Computed values

At the r2SCAN with spin–orbit coupling level, FeTaP in Pnma (remark: The undoped crystal's own electrons and holes change the coefficient by 10 μV/K or more up to 10²¹ per cm³ at 300 K, up to 10²¹ at 600 K and up to 10²¹ at 900 K, and the second set's often at heavier doping and lower temperature too. Those values, of which some even have their sign reversed, hang on the overlap, and on giving electrons and holes the same relaxation time. r2SCAN can close a real gap. HSE06 gives these bands no gap) shows a undoped Seebeck coefficient (c, 300 K) of 3 μV/K, a undoped Seebeck coefficient (c, 600 K) of 8 μV/K and a undoped Seebeck coefficient (c, 900 K) of 16 μV/K.

According to r2SCAN+U and HSE06, VTl3F6 in R-3m has an electronic permittivity of 2.91, an ionic permittivity of 14.9, a refractive index of 1.71, a birefringence of 0.045, a reflectance below the gap of 0.068 and an electronic polarisability of 18.0 Å³ per formula unit.